formula, space group, system, functional, calculated energy band gap [eV]
monoclinic Cu₂S₅Sb₂, C2/m, "2D slab, number of layers: 2", HSE06+D3(BJ), 0.00
orthorhombic Al₂B₃GaIn₂P₈, P222, -, MGGAC, 1.31